DFT results

Formula & System & Theory & Remark & Result \\
\hline
free-standing ZrO$_{2}$ slab (parent phase: polar orthorhombic Pca21, orientation: (001), cation layers: 6) & polar axis c, in-plane lattice relaxed, with areas as cut, with 1 × (OH⁻ added on the positive face and H⁺ added on the negative face) per 27 Å² cell & r²SCAN+rVV10 & not checked against measurements; sensitive to the arrangement of H; the k-mesh can miss a band edge & IE (positive polar face) 6.41 eV; ionisation energy at the polarisation's negative face 6.40 eV; E$_{ea}$ (positively polarised face) 2.74 eV; P− surface electron affinity 2.73 eV; calculated E$_{g}$ (counting any surface states) 3.67 eV \\
free-standing Hf$_{0.5}$Zr$_{0.5}$O$_{2}$ slab (parent phase: polar orthorhombic Pca21, orientation: (001), cation layers: 2) & polar axis c, Hf and Zr in alternate planes, in-plane lattice relaxed, with areas as cut, bare, faces named by its polarization as cut & r²SCAN+rVV10 & not checked against measurements; the film left that phase as it relaxed, and what it became depends on the search; the k-mesh can miss a band edge & IE (positive polar face) 8.66 eV; ionisation energy at the polarisation's negative face 8.66 eV; E$_{ea}$ (positively polarised face) 3.35 eV; P− surface electron affinity 3.35 eV; calculated E$_{g}$ (counting any surface states) 5.31 eV \\
antipolar o-HfO$_{2}$ (001) film (Pbca, freestanding, 5 cation layers thick) & indexed on a 10.0 × 5.2 × 5.0 Å cell, bare & one-shot HSE06 on r²SCAN+rVV10 orbitals and geometries & this method missed its lab check; the k-mesh can miss a band edge & ionization energy from the bulk VBM averaged over both surfaces 8.61 eV \\